At the PBEsol level, SrPdH<sub>6</sub> in No. 166 shows an electron band mass of 0.33 m0. According to r2SCAN+rVV10, BaSr<sub>2</sub>CaSn<sub>2</sub>Ti<sub>2</sub>O<sub>12</sub> in No. 160 has an electron band mass of 1.38 m0. According to r2SCAN+rVV10, PdSiSe<sub>3</sub> in No. 12 has an electron band mass of 0.38 m0. At the TM level, CsRbOsO4 in C2 shows an electron band mass of 3.13 m0. According to PBEsol, ZnAl2O4 spinel in Fd-3m has an electron band mass of 0.35 m0. According to r²SCAN, Na2Li2MgZnTe4 in Cm (+3.6% uniaxial strain along [010], other dimensions held) has an electron band mass of 0.20 m0. According to r²SCAN, Mg<sub>4</sub>Hg<sub>4</sub>S<sub>7</sub>Se in No. 156 has an electron band mass of 0.14 m0. According to r²SCAN, KIrSe<sub>2</sub> in No. 164 has an electron band mass of 0.38 m0. According to PBEsol, CsMgAlP<sub>2</sub> in No. 12 (remark: doubtful) has an electron band mass of 0.43 m0. At the PBEsol level, orthorhombic Sr2Ge in Pnma shows an electron band mass of 0.15 m0. At the PBEsol+D3(BJ) level, SnZn<sub>7</sub>S<sub>7</sub>Se in No. 156 (remark: doubtful: the gap is so narrow that the bands may be inverted) shows an electron band mass of 0.85 m0. At the PBEsol level, Ga2SiGeO6 in P31m (at 6 GPa) shows an electron band mass of 0.34 m0. According to HSE06+D3, In<sub>2</sub>Te<sub>2</sub>S<sub>3</sub> in No. 12 has an electron band mass of 0.18 m0. According to HSE06+D3, C<sub>6</sub>Br<sub>6</sub> in No. 14 has an electron band mass of 0.61 m0. According to r²SCAN, Na<sub>3</sub>VSSe<sub>3</sub> in No. 160 has an electron band mass of 3.00 m0. At the r²SCAN level, Ag<sub>2</sub>HfSeO<sub>6</sub> in No. 225 (at the lattice parameters of Ag<sub>2</sub>HfTeO<sub>6</sub>) (remark: doubtful) shows an electron band mass of 0.30 m0. At the PBEsol+U level, MgZnGa2Al2O8 in Imm2 (-1.5% biaxial strain in the (001) plane) shows an electron band mass of 0.31 m0. At the r²SCAN level, In<sub>3</sub>GaAl<sub>2</sub>Sb<sub>6</sub> in No. 21 shows an electron band mass of 0.04 m0. At the r²SCAN level, MgBe<sub>4</sub>SSe<sub>4</sub> in No. 160 (ε<sub>biax</sub> = +2% in the (10-10) plane) shows an electron band mass of 0.39 m0. According to r2SCAN+rVV10, CaO6I2 in C2/c has an electron band mass of 0.80 m0. According to rVV10, C<sub>5</sub>BCl<sub>2</sub>MnO<sub>5</sub> in No. 43 has an electron band mass of 2.24 m0. At the PBEsol level, tetragonal SrSnO<sub>3</sub> (-3.6% uniaxial strain parallel to [110]) shows an electron band mass of 0.30 m0. At the r²SCAN level, an ultrathin sheet of Sn<sub>2</sub>SeTe (remark: doubtful) shows an electron band mass of 0.18 m0. According to r2SCAN+rVV10, PtNi3O6 in R3 (remark: not the ground state; doubtful: the gap is so narrow that the bands may be inverted) has an electron band mass of 0.80 m0. According to rVV10, PbGeBr<sub>4</sub> in No. 12 has an electron band mass of 0.36 m0. At the HSE06+D3 level, C<sub>2</sub>H<sub>8</sub>FN<sub>4</sub>O<sub>4</sub>P in No. 9 (-1.6% uniaxial strain parallel to [001]) shows an electron band mass of 3.14 m0. At the LDA level, GeSnO<sub>4</sub> in No. 5 shows an electron band mass of 0.48 m0. At the rVV10 level, C<sub>14</sub>H<sub>14</sub>N<sub>4</sub>O<sub>4</sub> in No. 2 (external pressure of 4 GPa) (remark: doubtful) shows an electron band mass of 1.98 m0. According to r²SCAN, Mg2SiS4 in P-3m1 has an electron band mass of 0.34 m0. At the TPSS level, Ba3CaHf2Se8 in P-3m1 shows an electron band mass of 0.43 m0. At the optB88-vdW level, α-B in R-3m (+0.8% biaxial strain in the (11-20) plane) shows an electron band mass of 0.70 m0. When unstrained B (β-rhombohedral, R-3m) is measured, the electron mass is 4.5 m_e. At the r²SCAN level, CsNaZnS2 in C2/c (-1.5% uniaxial strain along [100]) shows an electron band mass of 0.28 m0.